Crystal, Symmetry, Case, Method, Remark, Result, experiment
r-boron nitride, -, -, r2SCAN+rVV10, doubtful: two programs disagree under rev-vdW-DF2, average κL at 300 K 265.1 W/mK; κ_lat ⊥ c at 300 K 392.6 W/mK; κL along the c axis at 300 K 10.26 W/mK, "BN (cubic, F-43m): thermal conductivity = 6 W/(cm K) (polycrystal); BN (hexagonal, P63/mmc): thermal conductivity = 585 W/(m K) (in the basal plane, bulk, boron-10 isotopically enriched), thermal conductivity = 3 W/(m K) (along c, approximate value)"
delafossite YCuO2, #166, -, PET-OMat-S+D3(BJ) (machine-learned potential), -, average κL at 300 K 17.56 W/mK; κ_lat ⊥ c at 300 K 15.15 W/mK; κL along the c axis at 300 K 22.38 W/mK; average lattice thermal conductivity of the isotopically pure crystal at 300 K 17.73 W/mK, -
rhombohedral ordered Ga0.25Al0.75N, #166, [1-100] axis strained uniaxially by -1.5%, PET-OMat-S (machine-learned potential), -, average κL at 300 K 16.44 W/mK; κ_lat ⊥ c at 300 K 20.03 W/mK; κL along the c axis at 300 K 9.248 W/mK; average lattice thermal conductivity of the isotopically pure crystal at 300 K 16.51 W/mK, -
orthorhombic MgSeO4 (magnesium selenate), #63, -, PET-OMAD-S (machine-learned potential), -, average κL at 300 K 7.046 W/mK; average lattice thermal conductivity of the isotopically pure crystal at 300 K 7.137 W/mK, -
orthorhombic Al1 In2 P3, #44, -, PET-OMAD-S (machine-learned potential), -, average κL at 300 K 28.28 W/mK; average lattice thermal conductivity of the isotopically pure crystal at 300 K 28.38 W/mK, -
orthorhombic Al2 Ga1 N3, #44, -, PET-MAD-S 1.6+D3(BJ) (machine-learned potential), -, average κL at 300 K 112.9 W/mK; average lattice thermal conductivity of the isotopically pure crystal at 300 K 118.9 W/mK, -
Sr3N2, R-3c, -, PET-OMAD-S (machine-learned potential), -, average κL at 300 K 2.681 W/mK; κ_lat ⊥ c at 300 K 2.498 W/mK; κL along the c axis at 300 K 3.048 W/mK; average lattice thermal conductivity of the isotopically pure crystal at 300 K 2.685 W/mK, -
cubic Bi3 In4 Sb1, #215, -, r2SCAN, "metallic, and in good metals electrons carry most of the heat; the lattice part leaves out scattering by electrons, so may be too high", average κL at 300 K 5.280 W/mK; average lattice thermal conductivity of the isotopically pure crystal at 300 K 5.283 W/mK, -
ZnTe (zinc telluride), -, -, PET-OMAD-S+D3(BJ) (machine-learned potential), -, average κL at 300 K 20.84 W/mK; average lattice thermal conductivity of the isotopically pure crystal at 300 K 22.00 W/mK, "thermal conductivity = 0.18 W/(cm K), or 18 W/(m K) (cubic, 300 K)"
trigonal ordered Hf0.5Zr0.5S2, #164, 1/1 superlattice, PET-OMat-S+D3(BJ) (machine-learned potential), -, average κL at 300 K 9.292 W/mK; κ_lat ⊥ c at 300 K 13.21 W/mK; κL along the c axis at 300 K 1.452 W/mK; average lattice thermal conductivity of the isotopically pure crystal at 300 K 9.425 W/mK, -
orthorhombic Ba2 O5 Rb1 Ta1, #71, -, PET-OMat-S (machine-learned potential), -, average κL at 300 K 2.405 W/mK; average lattice thermal conductivity of the isotopically pure crystal at 300 K 2.410 W/mK, -
tetragonal Mg1 O3 Zn2, #139, pressure: 1.5 GPa, PET-MAD-S 1.6 (machine-learned potential), -, average κL at 300 K 14.55 W/mK; κ_lat ⊥ c at 300 K 15.80 W/mK; average lattice thermal conductivity of the isotopically pure crystal at 300 K 14.81 W/mK, -
rhombohedral ordered Mg0.5Cd0.5O, #166, -, PET-OMAD-S (machine-learned potential), -, average κL at 300 K 7.639 W/mK; κ_lat ⊥ c at 300 K 8.035 W/mK; κL along the c axis at 300 K 6.848 W/mK; average lattice thermal conductivity of the isotopically pure crystal at 300 K 7.810 W/mK, -
1T-hafnium diselenide, #164, -, PET-OMat-S+D3(BJ) (machine-learned potential), -, average κL at 300 K 6.863 W/mK; κ_lat ⊥ c at 300 K 9.303 W/mK; κL along the c axis at 300 K 1.984 W/mK; average lattice thermal conductivity of the isotopically pure crystal at 300 K 6.941 W/mK, -
K2NiF4-type Rb2MgF4, -, -, PET-MAD-S 1.6 (machine-learned potential), -, average κL at 300 K 3.043 W/mK; κ_lat ⊥ c at 300 K 3.642 W/mK; κL along the c axis at 300 K 1.845 W/mK; average lattice thermal conductivity of the isotopically pure crystal at 300 K 3.066 W/mK, -
trigonal Ba1 Mg2 N2, #164, pressure: 3 GPa, PET-OMat-S+D3(BJ) (machine-learned potential), -, average κL at 300 K 6.915 W/mK; κ_lat ⊥ c at 300 K 8.200 W/mK; κL along the c axis at 300 K 4.345 W/mK; average lattice thermal conductivity of the isotopically pure crystal at 300 K 7.022 W/mK, -
orthorhombic Al3 As2 N1, #36, -, r2SCAN, -, average κL at 300 K 38.73 W/mK; average lattice thermal conductivity of the isotopically pure crystal at 300 K 38.73 W/mK, -
tetragonal ordered Mg0.75Zn0.25O, #129, "biaxial ε∥ = -1.5%, (001) plane", r2SCAN, -, average κL at 300 K 22.89 W/mK; κ_lat ⊥ c at 300 K 26.48 W/mK; κL along the c axis at 300 K 15.71 W/mK; average lattice thermal conductivity of the isotopically pure crystal at 300 K 24.04 W/mK, -
hexagonal Na1 Nb1 O2, #194, -, r2SCAN, -, average κL at 300 K 29.23 W/mK; κ_lat ⊥ c at 300 K 39.69 W/mK; κL along the c axis at 300 K 8.292 W/mK; average lattice thermal conductivity of the isotopically pure crystal at 300 K 29.24 W/mK, -
hexagonal ordered Mg0.5Zn0.5O, #187, [1-100] axis strained uniaxially by +0.8%, PET-MAD-S 1.6 (machine-learned potential), -, average κL at 300 K 28.37 W/mK; κ_lat ⊥ c at 300 K 24.33 W/mK; κL along the c axis at 300 K 36.44 W/mK; average lattice thermal conductivity of the isotopically pure crystal at 300 K 29.63 W/mK, -
trigonal BeSe (beryllium selenide), #164, -, r2SCAN+D3(BJ), doubtful: two programs disagree under rev-vdW-DF2, average κL at 300 K 40.25 W/mK; κ_lat ⊥ c at 300 K 59.17 W/mK; average lattice thermal conductivity of the isotopically pure crystal at 300 K 46.94 W/mK, -
cubic Sr2Ge (distrontium germanide), #225, -, PBEsol, -, average κL at 300 K 2.931 W/mK; average lattice thermal conductivity of the isotopically pure crystal at 300 K 2.947 W/mK, -
orthorhombic ordered In0.75Al0.25P, #38, -, PET-OMat-S+D3(BJ) (machine-learned potential), -, average κL at 300 K 28.06 W/mK; average lattice thermal conductivity of the isotopically pure crystal at 300 K 28.18 W/mK, -
LiZrRuSb, F-43m, -, r2SCAN, -, average κL at 300 K 17.76 W/mK; average lattice thermal conductivity of the isotopically pure crystal at 300 K 19.33 W/mK, -